Calculated properties

TaMoNb4W6 [I4/mmm] by DFT-HSE06 → calculated E_gap 0.0 eV
Pd2La2GeAs [P-6m2] by DFT-r2SCAN → resistivity ρ at 300 K 65 μΩ cm
potassium aurate [Cmcm], +1.5% equibiaxial strain in (001) by DSH → calculated E_gap 5.3 eV
Ni2PtIrSi2 [P4mm] by vdW-DF3-opt2 → mean atomic volume 13 Å3/atom
Al6Zn2Rh [P-62m] by DFT-r2SCAN → ρph(300 K) in the ab plane 23.02 μΩ cm, phonon-limited electrical resistivity ρc at 300 K 11.98 μΩ cm, electron-phonon coupling constant λ 0.608, electronic mean free path at T = 300 K 8.816 nm
ZnBe4Se5 [R3m] by DFT-r2SCAN (remark: doubtful) → lattice contribution to the c-axis thermal conductivity at 300 K 15.40 W/m-K
Cd2Zn3Se5 [I-4m2] by DFT-r2SCAN (remark: without LO-TO splitting) → highest Γ-point phonon frequency 229 cm^-1
MoPt2-type Pt2W by r2SCAN+SOC → average DOS within approximately ±0.2 eV of the Fermi level 0.533 states/eV per atom, ⟨vF⟩ 5.544 10⁵ m/s
Cd2BaN2 [P-3m1] by DFT-HSE06 → calculated E_gap 0.8 eV
HgMg2N2 [I4/mmm] by DFT-HSE06 (remark: doubtful) → calculated E_gap 0.4 eV
Zn2Ni3La [Cmmm] by DFT-r2SCAN → resistivity ρ at 300 K 24 μΩ cm
Ca4RbKCs2Sb4 [I4mm] by PET-OMat-S (machine-learned potential) → heat of formation -0.8 eV atom⁻¹
PbSnSr3Li4N6 [Cm] by MS0 (remark: doubtful: the cell isn't fully relaxed) → mean atomic volume 15 Å3/atom
BiLi2RbBr3Cl3 [P1], +1% equibiaxial strain in (100) by DFT (LDA) → calculated E_gap 3.4 eV
ZnSnS2 [P63mc] by r2SCAN+rVV10 → lowest Γ-point phonon frequency excluding acoustic modes (imaginary reported as negative) 27.44 cm^-1
CdPdRhSc [F-43m] by HISS → calculated E_gap 0.0 eV
Au2AgPdIn2 [P-4m2] by PET-OMat-S (machine-learned potential) → lowest Γ-point phonon frequency excluding acoustic modes (imaginary reported as negative) 52.51 cm^-1
In2BaO2 [I41/amd] by PBEsol+U → average DOS within approximately ±0.2 eV of the Fermi level 0.551 states/eV per atom
Cu3AgPd2 [P4/mmm] by PET-OMAD-S (machine-learned potential) → bulk modulus K 155 GPa
GaNi4Lu [F-43m] by HSE12s → isotropic Poisson ratio (VRH) 0.390, polycrystalline P-wave velocity 4.453 km s⁻¹, aggregate shear-wave velocity VS 1.891 km s⁻¹, θD from elastic constants 269.8 K
AlWB4 [P6/mmm] by MACE-MPA-0 (machine-learned potential) → bulk modulus K 326 GPa
Pb4AsSbBr2 [P2/m] by PET-OMat-S (machine-learned potential) → bulk modulus K 33 GPa
InCu4Ca [F-43m] by DFT-PBEsol → isotropic Poisson ratio (VRH) 0.307, polycrystalline P-wave velocity 4.601 km s⁻¹, aggregate shear-wave velocity VS 2.429 km s⁻¹, θD from elastic constants 326.4 K
PdSr2TeO6 [C2/m] by DFT-r2SCAN → calculated lowest direct band-gap energy E_dir 1.740 eV
Cd3HgSe2Te2 [Cmm2] by DFT-r2SCAN → theoretical density 6.156 g/cc, mean nearest-neighbour distance 2.713 Å, unit-cell edge length a 9.000 Å, lattice parameter b 9.002 Å, c lattice constant 6.333 Å, mean bond length between the Hg site and its 4 nearest neighbours 2.769 Å
AlCu2AgO4 [I-42m] by DFT-PBEsol → bulk modulus K 127 GPa
RuTiC [Pmn21] by DFT-HSE06 (remark: doubtful: it includes the strain energy of another functional's geometry) → heat of formation -0.6 eV atom⁻¹
Be2ZnSe2Te [I-4m2] by DFT-PBEsol → mean atomic volume 20 Å3/atom
Al2Mg2Se3Te2 [P-3m1] by rev-vdW-DF2 → C13 12.77 GPa, C33 50.47 GPa, C44 13.07 GPa, isotropic Poisson ratio (VRH) 0.258
HgCd3S3Te [Cm] by DFT-PBEsol → bulk modulus K 52 GPa
SnSi6C [P3m1], under 15 GPa by DFT-HSE06 → calculated E_gap 0.0 eV
ZnIr2Ba2 [Immm] by PET-OMat-S (machine-learned potential) → lowest Γ-point phonon frequency excluding acoustic modes (imaginary reported as negative) 50.92 cm^-1